Calculated properties

Calculations on Al4Be2Ni (space group Cmcm, no. 63) with PBEsol yield a bulk modulus of 114 GPa.